First-principles data

optB86b-vdW run on Be1 Cd3 S2 Se2 (No. 160) finished: formation energy = -0.65 eV/atom
r2SCAN meta-GGA run on Ag1 Au1 Sn8 (No. 21) finished: calculated band gap = 0.00 eV
HSE06 hybrid DFT run on Cl5 Cs2 Tl1 (No. 107) (remark: doubtful: it includes the strain energy of another functional's geometry) finished: formation energy = -1.49 eV/atom
PET-MAD-S 1.6 (machine-learned potential) run on Ag2 Mg1 Se4 Si1 (No. 121) finished: lowest zone-center optical phonon frequency (negative if imaginary) = 45.14 cm-1